Ti$_{2}$RuAl$_{3}$ (I$\bar{4}$m2), Ge substitutional on Al (Ge$_\text{Al}$) (next to 6 Al and 6 Ti), with 8.33% germanium by MS2 => density of states within about 0.4 eV of the Fermi level 0.501 states/eV per atom